Relaxed structures from a DFT study of interstitial Ni at the C core of the basal 90° Shockley partial in SiC (P63mc)

They can include metastable forms and reference structures, such as a clean host or a free molecule. Learned potentials proposed many of the starting structures, and made any amorphous part.

The defect in the dipole's cell (C448NiSi448, charge -2), relaxed in r2SCAN:
897
Lattice="19.5304 -20.1947 -1.4829 17.7455 20.1947 1.5496 0 0 12.3107" pbc="T T T"
C 7 -2.978 -0.077
Si 5.309 -2.266 -0.094
C 19.103 -17.97 -0.004
Si 20.895 -17.347 -0.012
C 20.985 -15.451 0.005
C 15.692 -15.423 0.014
Si 17.461 -14.802 0.013
Si 22.774 -14.826 0.006
C 17.501 -12.907 0.025
C 22.816 -12.92 0.026
Si 15.736 -12.278 0.027
Si 21.042 -12.285 0.026
Si 26.388 -12.309 0.044
C 10.429 -10.416 0.03
C 15.737 -10.396 0.038
C 21.054 -10.39 0.039
C 26.4 -10.394 0.047
Si 13.963 -9.781 0.038
Si 19.273 -9.759 0.041
Si 24.62 -9.741 0.044
C 8.649 -7.949 0.009
Si 10.421 -7.352 0.04
C 31.813 -5.316 0.043
Si 6.93 -4.849 -0.029
Si 28.181 -4.552 0.045
C 33.739 -2.813 0.024
C 28.172 -2.586 0.035
Si 31.967 -2.141 0.024
C 13.943 -7.9 0.05
C 19.252 -7.864 0.053
C 24.617 -7.828 0.051
C 29.972 -7.821 0.053
Si 15.699 -7.262 0.055
Si 21.025 -7.228 0.053
Si 26.401 -7.165 0.053
C 10.413 -5.499 0.061
C 15.65 -5.379 0.072
C 20.97 -5.339 0.064
C 26.385 -5.251 0.058
Si 12.143 -4.813 0.074
Si 17.399 -4.729 0.071
Si 22.741 -4.686 0.064
C 12.096 -2.93 0.113
C 17.288 -2.838 0.085
C 22.619 -2.798 0.073
Si 10.33 -2.365 0.133
Si 15.499 -2.224 0.1
Si 20.799 -2.184 0.076
Si 26.211 -2.051 0.072
C 15.286 -0.337 0.123
C 20.564 -0.303 0.082
C 25.785 -0.223 0.117
Si 18.774 0.321 0.089
Si 24.028 0.36 0.089
Si 13.476 0.271 0.162
C 10.272 -0.522 0.306
Ni 9.079 0.808 1.038
C 7.847 -0.559 1.285
C 2.9 -0.322 1.438
Si 4.714 0.281 1.394
C 4.922 2.177 1.448
Si 6.749 2.78 1.448
Si 18.241 -17.334 1.538
C 23.655 -15.471 1.542
C 18.33 -15.44 1.549
Si 20.109 -14.812 1.547
Si 7.768 -7.346 1.541
C 7.777 -5.486 1.527
C 4.423 -2.881 1.466
Si 7.85 -2.382 1.472
Si 2.698 -2.219 1.47
C 34.885 -0.291 1.545
C 29.66 -0.184 1.506
Si 36.676 0.332 1.539
Si 31.418 0.382 1.536
C 6.815 4.684 1.499
C 12.207 9.78 1.55
Si 10.429 10.446 1.542
C 15.798 12.309 1.537
C 21.098 12.282 1.539
Si 17.581 12.931 1.535
Si 22.871 12.885 1.539
Si 12.24 12.981 1.535
C 17.641 14.822 1.52
C 22.904 14.762 1.519
Si 19.429 15.449 1.513
Si 14.096 15.489 1.521
C 19.547 17.345 1.487
Si 17.802 17.994 1.494
Si 14.831 -14.78 1.555
C 14.859 -12.893 1.565
C 20.153 -12.912 1.562
C 25.488 -12.941 1.577
Si 13.09 -12.276 1.566
Si 18.383 -12.283 1.565
Si 23.712 -12.29 1.569
C 13.088 -10.406 1.574
C 18.39 -10.394 1.577
C 23.726 -10.387 1.58
Si 11.313 -9.808 1.571
Si 16.614 -9.766 1.579
Si 21.943 -9.751 1.58
Si 27.292 -9.739 1.589
C 11.302 -7.943 1.578
C 16.59 -7.876 1.592
C 21.929 -7.85 1.59
C 27.297 -7.814 1.591
Si 13.055 -7.298 1.59
Si 18.354 -7.243 1.594
Si 23.709 -7.202 1.592
Si 29.079 -7.157 1.59
C 13.022 -5.423 1.611
C 18.298 -5.356 1.607
C 23.666 -5.309 1.6
C 29.093 -5.229 1.585
Si 9.537 -4.892 1.593
Si 14.761 -4.759 1.616
Si 20.059 -4.712 1.606
Si 25.448 -4.633 1.6
Si 30.924 -4.65 1.58
C 9.546 -3.043 1.649
C 14.672 -2.869 1.642
C 19.937 -2.821 1.616
C 31.005 -2.757 1.568
C 25.346 -2.745 1.61
Si 18.136 -2.202 1.625
Si 34.666 -2.184 1.559
Si 23.488 -2.146 1.612
Si 29.21 -2.022 1.561
C 17.926 -0.317 1.633
C 23.187 -0.278 1.625
Si 21.411 0.336 1.62
C 15.944 2.202 1.627
C 21.245 2.231 1.606
C 31.593 2.277 1.553
C 26.428 2.384 1.597
Si 12.325 2.764 1.621
Si 17.708 2.837 1.612
Si 22.992 2.87 1.601
Si 33.356 2.88 1.554
Si 28.165 3.004 1.562
C 12.243 4.67 1.591
C 17.618 4.727 1.591
C 22.922 4.76 1.586
C 28.18 4.866 1.568
Si 8.623 5.291 1.559
Si 14.028 5.333 1.589
Si 19.385 5.364 1.586
Si 24.671 5.42 1.582
Si 29.947 5.443 1.568
C 8.637 7.22 1.55
C 13.994 7.241 1.57
C 19.341 7.258 1.572
C 24.644 7.297 1.575
C 29.955 7.319 1.575
Si 12.207 7.869 1.564
Si 17.562 7.88 1.569
Si 22.873 7.889 1.571
Si 28.18 7.915 1.575
C 17.55 9.771 1.555
C 22.857 9.765 1.561
Si 15.777 10.409 1.551
Si 21.09 10.394 1.555
Si 26.398 10.378 1.568
Si 12.897 -2.28 1.664
Si 16.127 0.307 1.657
Si 26.645 0.512 1.671
C 10.542 2.097 1.656
C 12.697 -0.398 1.767
Si 10.878 0.099 1.918
Si 7.296 0.192 2.867
C 6.985 -2.992 3.018
Si 5.299 -2.268 3.008
C 5.49 -0.368 2.962
Si 2.051 0.318 2.992
Si 28.798 0.532 3.031
C 7.653 2.103 2.98
C 2.234 2.211 3.007
Si 4.043 2.825 2.998
Si 5.925 5.339 3.041
C 16.893 17.361 3.039
C 19.102 -17.97 3.075
Si 20.894 -17.345 3.068
C 15.692 -15.423 3.091
C 20.984 -15.45 3.083
Si 17.461 -14.802 3.09
Si 22.773 -14.824 3.085
C 17.501 -12.907 3.102
C 22.816 -12.919 3.104
Si 15.736 -12.278 3.105
Si 21.041 -12.284 3.104
Si 26.388 -12.307 3.123
C 10.429 -10.417 3.106
C 15.737 -10.396 3.116
C 21.053 -10.39 3.116
C 26.4 -10.393 3.125
Si 13.963 -9.781 3.116
Si 19.273 -9.759 3.118
Si 24.62 -9.741 3.121
C 8.647 -7.951 3.085
C 13.942 -7.9 3.128
C 19.252 -7.864 3.13
C 24.617 -7.827 3.129
C 29.972 -7.821 3.13
Si 10.418 -7.352 3.113
Si 15.699 -7.261 3.134
Si 21.025 -7.227 3.131
Si 26.401 -7.165 3.131
C 10.407 -5.498 3.132
C 20.97 -5.339 3.142
C 26.385 -5.251 3.135
C 31.813 -5.316 3.12
Si 6.924 -4.858 3.057
Si 22.742 -4.686 3.141
Si 28.181 -4.552 3.123
C 33.739 -2.813 3.102
C 28.172 -2.586 3.112
Si 26.211 -2.051 3.149
Si 31.967 -2.141 3.101
C 32.257 -0.261 3.078
Si 34.036 0.348 3.084
C 34.209 2.241 3.091
C 23.86 2.258 3.141
C 29.01 2.399 3.094
Si 20.362 2.85 3.143
Si 25.575 2.95 3.135
Si 30.761 2.934 3.094
C 9.524 4.625 3.113
C 14.94 4.712 3.133
C 20.277 4.739 3.127
C 25.547 4.825 3.122
C 30.816 4.817 3.104
Si 11.323 5.296 3.122
Si 16.716 5.355 3.127
Si 22.037 5.377 3.123
Si 27.303 5.455 3.109
C 11.311 7.219 3.103
C 16.673 7.253 3.11
C 21.997 7.267 3.111
C 27.296 7.324 3.112
Si 9.531 7.87 3.09
Si 14.887 7.874 3.107
Si 20.223 7.881 3.108
Si 25.522 7.905 3.112
C 9.537 9.791 3.081
C 14.882 9.772 3.092
C 20.207 9.766 3.095
C 25.512 9.772 3.106
Si 13.105 10.421 3.087
Si 18.439 10.402 3.091
Si 23.74 10.383 3.098
C 13.126 12.329 3.076
C 18.455 12.298 3.076
C 23.74 12.26 3.083
Si 14.917 12.947 3.074
Si 20.231 12.915 3.074
C 14.974 14.84 3.062
C 20.283 14.804 3.056
Si 22.063 15.417 3.052
Si 16.773 15.465 3.056
C 15.649 -5.378 3.152
Si 12.139 -4.82 3.154
Si 17.398 -4.729 3.15
C 12.084 -2.934 3.193
C 17.286 -2.837 3.166
C 22.619 -2.798 3.151
Si 10.313 -2.42 3.233
Si 15.498 -2.221 3.183
Si 20.799 -2.184 3.154
C 15.293 -0.334 3.216
C 20.565 -0.303 3.16
C 25.786 -0.223 3.194
Si 18.775 0.322 3.168
Si 24.029 0.36 3.166
C 13.257 2.17 3.181
C 18.606 2.216 3.153
Si 9.548 2.692 3.151
Si 15.031 2.821 3.163
Si 13.486 0.279 3.278
C 9.915 -0.601 3.539
C 8.285 -0.561 4.201
Si 7.877 -2.398 4.532
C 2.886 -0.32 4.536
Si 4.688 0.293 4.503
C 4.921 2.186 4.533
Si 6.763 2.777 4.537
Si 18.239 -17.333 4.616
C 23.654 -15.466 4.622
C 18.33 -15.439 4.626
Si 14.831 -14.78 4.633
Si 20.107 -14.81 4.625
C 14.859 -12.893 4.642
C 20.152 -12.911 4.64
Si 13.09 -12.276 4.643
Si 18.382 -12.282 4.643
Si 23.712 -12.289 4.647
Si 11.312 -9.808 4.647
Si 7.765 -7.356 4.62
C 7.774 -5.501 4.606
C 4.416 -2.886 4.553
C 31.005 -2.757 4.645
Si 2.693 -2.218 4.556
Si 34.665 -2.184 4.637
Si 29.21 -2.022 4.638
C 34.884 -0.291 4.624
C 29.66 -0.184 4.583
Si 36.675 0.332 4.619
Si 31.418 0.382 4.613
C 31.592 2.276 4.631
Si 33.356 2.88 4.632
Si 28.166 3.004 4.639
C 6.815 4.682 4.579
C 28.18 4.866 4.645
Si 8.624 5.292 4.636
Si 29.947 5.443 4.645
C 8.636 7.222 4.628
C 13.992 7.24 4.648
C 19.341 7.258 4.649
Si 12.205 7.867 4.641
Si 17.562 7.88 4.647
Si 22.873 7.889 4.648
C 12.206 9.779 4.627
C 17.55 9.77 4.632
C 22.857 9.765 4.637
Si 10.429 10.446 4.62
Si 15.776 10.409 4.628
Si 21.09 10.393 4.632
Si 26.398 10.377 4.644
C 15.798 12.309 4.615
C 21.097 12.28 4.616
Si 17.581 12.931 4.612
Si 22.868 12.882 4.618
Si 12.24 12.981 4.612
C 17.64 14.822 4.598
C 22.899 14.757 4.6
Si 19.428 15.449 4.592
Si 14.096 15.489 4.599
C 19.546 17.346 4.569
Si 17.801 17.994 4.574
C 17.997 19.89 4.559
C 25.488 -12.941 4.655
C 13.088 -10.405 4.652
C 18.39 -10.393 4.655
C 23.726 -10.386 4.657
Si 16.614 -9.766 4.657
Si 21.943 -9.751 4.658
Si 27.292 -9.738 4.667
C 11.3 -7.942 4.653
C 16.59 -7.876 4.67
C 21.929 -7.85 4.668
C 27.297 -7.814 4.669
Si 13.054 -7.299 4.668
Si 18.354 -7.243 4.672
Si 23.709 -7.202 4.669
Si 29.079 -7.157 4.668
C 13.019 -5.424 4.689
C 18.298 -5.356 4.685
C 23.666 -5.309 4.677
C 29.093 -5.228 4.663
Si 9.536 -4.924 4.68
Si 14.755 -4.754 4.693
Si 20.059 -4.712 4.684
Si 25.448 -4.633 4.678
Si 30.924 -4.649 4.658
C 9.547 -3.097 4.744
C 14.655 -2.86 4.717
C 19.937 -2.821 4.694
C 25.346 -2.745 4.688
Si 12.871 -2.262 4.742
Si 18.136 -2.201 4.703
Si 23.489 -2.146 4.69
C 17.93 -0.316 4.714
C 23.189 -0.278 4.703
Si 16.131 0.309 4.739
Si 21.413 0.337 4.697
Si 26.645 0.512 4.749
C 10.511 2.081 4.721
C 15.945 2.203 4.705
C 21.246 2.231 4.683
C 26.428 2.384 4.674
Si 12.31 2.768 4.707
Si 17.709 2.838 4.69
Si 22.993 2.87 4.678
C 12.238 4.671 4.669
C 17.618 4.728 4.669
C 22.922 4.76 4.664
Si 14.024 5.333 4.666
Si 19.386 5.364 4.664
Si 24.671 5.42 4.66
C 24.644 7.297 4.652
C 29.955 7.319 4.653
Si 28.18 7.914 4.652
C 12.59 -0.376 4.82
Si 10.708 0.178 4.964
Si 7.482 0.203 5.848
C 5.602 -0.362 5.982
Si 20.891 -17.342 6.144
Si 6.93 -4.857 6.13
C 7.003 -2.982 6.085
Si 5.322 -2.259 6.072
Si 2.045 0.321 6.076
Si 28.798 0.532 6.109
C 7.68 2.105 6.054
C 2.233 2.215 6.086
Si 4.044 2.832 6.077
Si 5.926 5.339 6.119
C 14.974 14.84 6.139
C 20.282 14.802 6.136
Si 22.06 15.414 6.133
Si 16.773 15.465 6.135
C 16.892 17.361 6.118
C 19.099 -17.968 6.152
C 15.692 -15.423 6.169
C 20.982 -15.447 6.161
Si 17.46 -14.802 6.168
Si 22.772 -14.821 6.163
C 17.501 -12.906 6.18
C 22.815 -12.917 6.182
Si 15.735 -12.278 6.183
Si 21.041 -12.283 6.182
Si 26.389 -12.307 6.2
C 10.43 -10.417 6.184
C 15.737 -10.396 6.193
C 21.053 -10.389 6.194
C 26.4 -10.392 6.203
Si 13.962 -9.781 6.193
Si 19.273 -9.759 6.196
Si 24.62 -9.74 6.199
C 8.648 -7.955 6.164
C 13.942 -7.9 6.205
C 19.252 -7.863 6.208
C 24.617 -7.827 6.207
C 29.972 -7.82 6.208
Si 10.42 -7.36 6.194
Si 15.698 -7.26 6.211
Si 21.025 -7.228 6.209
Si 26.401 -7.164 6.208
C 10.411 -5.51 6.216
C 15.646 -5.376 6.228
C 20.97 -5.339 6.219
C 26.385 -5.25 6.213
C 31.813 -5.316 6.198
Si 12.138 -4.82 6.232
Si 17.396 -4.728 6.227
Si 22.742 -4.686 6.219
Si 28.181 -4.552 6.201
C 17.281 -2.836 6.241
C 22.62 -2.798 6.228
C 33.738 -2.813 6.18
C 28.172 -2.586 6.19
Si 20.801 -2.184 6.231
Si 26.211 -2.051 6.227
Si 31.966 -2.141 6.179
C 20.569 -0.302 6.237
C 32.255 -0.261 6.155
Si 18.782 0.323 6.244
Si 34.034 0.348 6.162
Si 24.029 0.36 6.244
C 18.609 2.217 6.229
C 34.208 2.241 6.169
C 23.86 2.258 6.218
C 29.01 2.399 6.171
Si 9.545 2.693 6.211
Si 15.028 2.819 6.238
Si 20.364 2.851 6.221
Si 25.575 2.95 6.213
Si 30.761 2.934 6.172
C 9.528 4.628 6.189
C 14.939 4.712 6.209
C 20.278 4.739 6.204
C 25.547 4.825 6.2
C 30.816 4.817 6.182
Si 11.322 5.299 6.199
Si 16.715 5.355 6.204
Si 22.038 5.378 6.201
Si 27.304 5.455 6.187
C 11.311 7.222 6.181
C 16.673 7.253 6.188
C 21.997 7.267 6.189
C 27.296 7.324 6.19
Si 9.531 7.872 6.168
Si 14.887 7.875 6.184
Si 20.224 7.881 6.186
Si 25.522 7.905 6.189
C 9.537 9.792 6.158
C 14.882 9.773 6.169
C 20.207 9.766 6.173
C 25.512 9.771 6.183
Si 13.105 10.421 6.164
Si 18.439 10.402 6.169
Si 23.739 10.38 6.175
C 13.126 12.329 6.153
C 18.455 12.297 6.154
C 23.737 12.255 6.161
Si 14.917 12.947 6.151
Si 20.231 12.914 6.152
C 12.082 -2.932 6.272
Si 10.316 -2.411 6.306
Si 15.489 -2.219 6.256
C 15.265 -0.332 6.28
C 25.786 -0.223 6.272
Si 13.44 0.278 6.33
C 13.252 2.172 6.255
C 9.895 -0.577 6.607
C 8.306 -0.561 7.272
Si 4.748 0.291 7.547
C 4.428 -2.88 7.621
Si 7.886 -2.395 7.607
Si 2.704 -2.217 7.627
C 2.92 -0.319 7.595
C 4.933 2.184 7.603
Si 6.774 2.767 7.604
C 19.543 17.344 7.649
C 17.992 19.891 7.642
Si 18.239 -17.332 7.694
C 23.655 -15.468 7.695
C 18.33 -15.439 7.705
Si 14.831 -14.78 7.71
Si 20.107 -14.81 7.703
C 14.859 -12.893 7.72
C 20.152 -12.911 7.718
C 25.489 -12.942 7.732
Si 13.091 -12.277 7.721
Si 18.382 -12.282 7.721
Si 23.712 -12.29 7.724
C 13.089 -10.407 7.73
C 18.39 -10.393 7.733
C 23.726 -10.386 7.735
Si 11.313 -9.811 7.726
Si 16.613 -9.766 7.734
Si 21.943 -9.751 7.735
Si 27.292 -9.737 7.744
C 11.303 -7.946 7.734
C 16.59 -7.876 7.747
C 21.929 -7.85 7.746
C 27.297 -7.813 7.746
Si 7.767 -7.355 7.697
Si 13.054 -7.3 7.746
Si 18.354 -7.242 7.749
Si 23.709 -7.202 7.747
Si 29.079 -7.156 7.746
C 7.778 -5.497 7.682
C 29.093 -5.228 7.74
Si 30.924 -4.649 7.736
C 31.004 -2.757 7.723
Si 34.663 -2.184 7.715
Si 29.21 -2.022 7.716
C 34.88 -0.291 7.701
C 29.659 -0.184 7.661
Si 36.668 0.333 7.695
Si 31.417 0.382 7.691
C 31.592 2.276 7.709
Si 33.355 2.88 7.71
Si 28.165 3.004 7.717
C 6.82 4.678 7.653
C 12.241 4.675 7.746
C 17.619 4.729 7.745
C 22.922 4.76 7.742
C 28.18 4.866 7.723
Si 8.626 5.293 7.709
Si 14.026 5.335 7.743
Si 19.386 5.365 7.741
Si 24.671 5.42 7.738
Si 29.947 5.443 7.723
C 8.636 7.224 7.705
C 13.993 7.242 7.725
C 19.341 7.259 7.727
C 24.644 7.297 7.73
C 29.956 7.319 7.731
Si 12.206 7.869 7.718
Si 17.562 7.88 7.724
Si 22.873 7.888 7.727
Si 28.18 7.914 7.73
C 12.206 9.78 7.704
C 17.55 9.771 7.71
C 22.857 9.763 7.716
Si 10.429 10.447 7.697
Si 15.776 10.409 7.706
Si 21.09 10.393 7.71
Si 26.398 10.374 7.723
C 15.798 12.309 7.692
C 21.098 12.28 7.694
Si 17.581 12.93 7.69
Si 22.87 12.881 7.696
Si 12.24 12.981 7.69
C 17.64 14.821 7.676
C 22.904 14.758 7.677
Si 19.427 15.448 7.671
Si 14.095 15.489 7.676
Si 17.8 17.994 7.654
C 13.02 -5.424 7.766
C 18.298 -5.356 7.761
C 23.666 -5.309 7.755
Si 9.541 -4.919 7.758
Si 14.755 -4.753 7.77
Si 20.059 -4.712 7.76
Si 25.448 -4.633 7.755
C 9.556 -3.088 7.819
C 14.656 -2.86 7.794
C 19.937 -2.821 7.77
C 25.346 -2.745 7.766
Si 12.873 -2.26 7.818
Si 18.136 -2.201 7.777
Si 23.489 -2.146 7.768
C 17.93 -0.316 7.783
C 23.188 -0.278 7.781
Si 16.131 0.309 7.801
Si 21.413 0.337 7.775
Si 26.644 0.513 7.828
C 10.516 2.087 7.784
C 15.948 2.204 7.777
C 21.246 2.231 7.761
C 26.428 2.384 7.752
Si 12.314 2.772 7.781
Si 17.711 2.839 7.765
Si 22.993 2.87 7.756
C 12.591 -0.374 7.893
Si 10.712 0.186 8.035
Si 7.494 0.202 8.926
Si 5.326 -2.258 9.146
C 5.611 -0.362 9.054
Si 2.05 0.321 9.135
C 7.689 2.104 9.13
Si 4.044 2.829 9.145
C 19.102 -17.969 9.229
Si 20.894 -17.345 9.22
C 15.692 -15.423 9.247
C 20.984 -15.45 9.238
Si 17.461 -14.802 9.246
Si 22.774 -14.825 9.239
C 8.648 -7.953 9.241
Si 6.932 -4.856 9.207
C 7.006 -2.983 9.158
C 32.255 -0.261 9.234
Si 34.033 0.348 9.24
Si 28.797 0.532 9.187
C 2.233 2.214 9.157
C 34.208 2.241 9.247
C 29.01 2.399 9.249
Si 5.927 5.336 9.192
Si 9.532 7.874 9.244
C 9.537 9.793 9.236
C 14.882 9.774 9.247
Si 13.105 10.421 9.242
Si 18.439 10.402 9.247
C 13.125 12.329 9.231
C 18.456 12.298 9.232
C 23.739 12.255 9.238
Si 14.917 12.947 9.229
Si 20.232 12.915 9.23
C 14.973 14.839 9.217
C 20.285 14.803 9.212
Si 22.065 15.418 9.208
Si 16.772 15.465 9.212
C 16.89 17.36 9.195
C 17.501 -12.907 9.258
C 22.816 -12.92 9.259
Si 15.736 -12.278 9.26
Si 21.041 -12.284 9.259
Si 26.388 -12.306 9.276
C 10.43 -10.417 9.263
C 15.737 -10.396 9.271
C 21.053 -10.39 9.272
C 26.4 -10.392 9.28
Si 13.963 -9.781 9.271
Si 19.273 -9.759 9.274
Si 24.62 -9.74 9.277
C 13.942 -7.901 9.283
C 19.252 -7.864 9.285
C 24.617 -7.827 9.284
C 29.972 -7.821 9.286
Si 10.421 -7.358 9.272
Si 15.698 -7.26 9.288
Si 21.025 -7.228 9.286
Si 26.401 -7.165 9.286
C 10.413 -5.508 9.294
C 15.649 -5.377 9.304
C 20.97 -5.339 9.297
C 26.385 -5.25 9.291
C 31.813 -5.316 9.276
Si 12.141 -4.819 9.309
Si 17.398 -4.728 9.303
Si 22.742 -4.686 9.296
Si 28.181 -4.552 9.279
C 12.089 -2.933 9.349
C 17.286 -2.837 9.316
C 22.619 -2.798 9.306
C 33.738 -2.813 9.258
C 28.172 -2.586 9.268
Si 15.497 -2.22 9.329
Si 20.799 -2.184 9.309
Si 26.211 -2.051 9.305
Si 31.966 -2.141 9.257
C 15.292 -0.333 9.342
C 20.565 -0.303 9.314
Si 18.776 0.322 9.32
Si 24.028 0.36 9.322
C 13.267 2.176 9.323
C 18.607 2.216 9.306
C 23.86 2.258 9.296
Si 9.556 2.7 9.272
Si 15.036 2.823 9.311
Si 20.362 2.85 9.298
Si 30.761 2.934 9.25
Si 25.575 2.95 9.291
C 9.53 4.633 9.263
C 14.943 4.715 9.286
C 20.277 4.739 9.282
C 25.547 4.825 9.278
C 30.816 4.816 9.26
Si 11.326 5.304 9.275
Si 16.718 5.356 9.281
Si 22.037 5.377 9.279
Si 27.304 5.455 9.265
C 11.312 7.225 9.259
C 16.674 7.254 9.265
C 21.997 7.267 9.267
C 27.296 7.324 9.268
Si 14.889 7.877 9.261
Si 20.224 7.881 9.264
Si 25.522 7.904 9.268
C 20.207 9.766 9.251
C 25.512 9.77 9.262
Si 23.739 10.38 9.253
Si 10.324 -2.402 9.383
C 25.785 -0.223 9.35
Si 13.486 0.281 9.38
C 9.919 -0.563 9.679
C 8.302 -0.568 10.359
Si 4.71 0.29 10.599
C 4.422 -2.885 10.69
Si 7.891 -2.399 10.683
Si 2.699 -2.218 10.698
C 2.897 -0.321 10.658
C 29.659 -0.184 10.739
C 4.923 2.182 10.671
Si 6.764 2.761 10.67
C 6.819 4.675 10.728
Si 19.428 15.449 10.746
C 19.545 17.345 10.719
Si 17.801 17.994 10.727
C 17.995 19.891 10.709
Si 18.241 -17.334 10.771
C 23.656 -15.472 10.774
C 18.33 -15.44 10.782
Si 14.831 -14.78 10.788
Si 20.109 -14.812 10.781
C 14.859 -12.893 10.798
C 20.153 -12.912 10.796
C 25.489 -12.942 10.808
Si 13.09 -12.276 10.799
Si 18.383 -12.283 10.798
Si 23.712 -12.291 10.802
C 13.089 -10.406 10.807
C 18.39 -10.394 10.81
C 23.726 -10.387 10.813
Si 11.313 -9.809 10.805
Si 16.614 -9.766 10.812
Si 21.943 -9.751 10.813
Si 27.292 -9.738 10.822
C 11.302 -7.943 10.812
C 16.59 -7.876 10.824
C 21.929 -7.85 10.823
C 27.297 -7.814 10.824
Si 7.767 -7.352 10.774
Si 13.055 -7.299 10.824
Si 18.354 -7.243 10.826
Si 23.709 -7.202 10.825
Si 29.079 -7.157 10.823
C 7.779 -5.495 10.759
C 13.023 -5.424 10.844
C 18.298 -5.356 10.839
C 23.666 -5.309 10.833
C 29.093 -5.229 10.818
Si 9.544 -4.913 10.834
Si 14.76 -4.756 10.847
Si 20.059 -4.712 10.838
Si 25.448 -4.633 10.833
Si 30.924 -4.65 10.814
C 19.937 -2.821 10.848
C 31.004 -2.757 10.801
C 25.346 -2.745 10.843
Si 34.665 -2.183 10.792
Si 23.488 -2.146 10.845
Si 29.21 -2.022 10.794
C 34.884 -0.291 10.778
Si 36.675 0.332 10.77
Si 31.417 0.382 10.77
C 10.554 2.109 10.83
C 21.245 2.231 10.839
C 31.592 2.277 10.787
C 26.428 2.384 10.83
Si 12.335 2.786 10.848
Si 17.709 2.838 10.844
Si 22.992 2.87 10.834
Si 33.356 2.88 10.788
Si 28.165 3.004 10.795
C 12.251 4.684 10.822
C 17.618 4.728 10.824
C 22.922 4.76 10.82
C 28.18 4.866 10.801
Si 8.622 5.3 10.778
Si 14.033 5.34 10.82
Si 19.386 5.364 10.819
Si 24.671 5.42 10.816
Si 29.947 5.442 10.801
C 8.636 7.226 10.781
C 13.996 7.245 10.803
C 19.341 7.258 10.805
C 24.644 7.297 10.808
C 29.956 7.319 10.808
Si 12.208 7.871 10.795
Si 17.562 7.88 10.802
Si 22.873 7.889 10.805
Si 28.18 7.914 10.808
C 12.207 9.781 10.782
C 17.55 9.771 10.788
C 22.857 9.764 10.794
Si 10.429 10.447 10.775
Si 15.777 10.409 10.784
Si 21.09 10.393 10.788
Si 26.398 10.375 10.801
C 15.798 12.309 10.77
C 21.098 12.281 10.772
Si 17.581 12.931 10.768
Si 22.871 12.882 10.772
Si 12.24 12.981 10.768
C 17.64 14.822 10.753
C 22.906 14.759 10.753
Si 14.095 15.489 10.754
C 9.561 -3.084 10.892
C 14.669 -2.864 10.869
Si 12.892 -2.263 10.888
Si 18.136 -2.202 10.855
C 12.679 -0.375 10.925
C 17.927 -0.317 10.863
C 23.187 -0.278 10.858
Si 16.127 0.307 10.88
Si 21.411 0.336 10.853
Si 26.644 0.512 10.905
C 15.945 2.202 10.856
Si 10.861 0.205 11.04
Si 7.375 0.153 11.987
C 5.522 -0.374 12.103
Si 2.053 0.318 12.215
C 7.643 2.115 12.207
C 2.235 2.211 12.236
Si 4.045 2.823 12.223
C 32.257 -0.261 12.311
Si 34.036 0.348 12.317
Si 28.797 0.532 12.265
C 34.209 2.241 12.324
C 29.01 2.399 12.327
Si 9.575 2.752 12.289
Si 30.761 2.934 12.328
C 9.532 4.65 12.336
C 30.816 4.817 12.338
Si 5.927 5.336 12.268
Si 27.303 5.455 12.343
C 11.314 7.226 12.336
C 16.673 7.253 12.343
C 21.997 7.267 12.345
C 27.296 7.324 12.346
Si 9.532 7.872 12.323
Si 14.889 7.876 12.34
Si 20.224 7.881 12.342
Si 25.522 7.905 12.345
C 9.537 9.792 12.314
C 14.882 9.774 12.325
C 20.207 9.766 12.329
C 25.512 9.771 12.34
Si 13.105 10.421 12.32
Si 18.439 10.402 12.324
Si 23.74 10.382 12.331
C 13.126 12.329 12.309
C 18.455 12.297 12.309
C 23.739 12.258 12.316
Si 14.917 12.947 12.307
Si 20.232 12.915 12.307
C 14.974 14.84 12.295
C 20.283 14.803 12.288
Si 22.063 15.416 12.282
Si 16.773 15.465 12.289
C 16.893 17.361 12.271
C 13.259 2.166 12.405
C 18.606 2.216 12.385
C 23.86 2.258 12.374
Si 15.033 2.818 12.393
Si 20.362 2.85 12.376
Si 25.575 2.95 12.368
C 14.941 4.711 12.365
C 20.277 4.739 12.36
C 25.547 4.825 12.355
Si 11.335 5.308 12.353
Si 16.717 5.354 12.36
Si 22.037 5.377 12.357
C 17.998 19.89 13.789
